Compound & Symmetry & Case & Method & Remark & Result \\
\hline
monoclinic hafnia & P21/c & S–Sn defect pair (S_O–Sn_Hf), in its lowest form at each charge & DD-r2SCAN & not checked against measurements & P_min (q = -2, EF at VBM), lowest principal value of the elastic dipole tensor Pij (P > 0 for expansion) 14.1 eV; intermediate principal value of the elastic dipole tensor (positive = expansive) for charge state -2, Fermi level at the VBM 28.5 eV; elastic dipole tensor, max. principal value (q = -2, EF at VBM, > 0 for expansion) 42.1 eV \\
4H-silicon carbide & P63mc & Mg–Mg defect pair (Mg_Si–Mg_Si), in its lowest form at each charge & DFT-r2SCAN & the spin is unsure; not checked against measurements & P_min (q = -1, EF at VBM), lowest principal value of the elastic dipole tensor Pij (P > 0 for expansion) 17.4 eV; intermediate principal value of the elastic dipole tensor (positive = expansive) for charge state -1, Fermi level at the VBM 20.6 eV; elastic dipole tensor, max. principal value (q = -1, EF at VBM, > 0 for expansion) 25.5 eV \\
hafnon (hafnium silicate) & - & Au interstitial, in the lowest form on its migration path & DFT-r2SCAN & not checked against measurements & P_min (q = +1, EF at VBM), lowest principal value of the elastic dipole tensor Pij (P > 0 for expansion) 13.3 eV; intermediate principal value of the elastic dipole tensor (positive = expansive) for charge state +1, Fermi level at the VBM 20.5 eV; elastic dipole tensor, max. principal value (q = +1, EF at VBM, > 0 for expansion) 25.5 eV \\
wurtzite aluminum nitride & - & Ga–Hf defect pair (Ga_Al–Hf_Al), in its lowest form at each charge & DFT-HSE06 & not checked against measurements & P_min (q = -1, EF at VBM), lowest principal value of the elastic dipole tensor Pij (P > 0 for expansion) 11.9 eV; intermediate principal value of the elastic dipole tensor (positive = expansive) for charge state -1, Fermi level at the VBM 26.3 eV; elastic dipole tensor, max. principal value (q = -1, EF at VBM, > 0 for expansion) 28.0 eV \\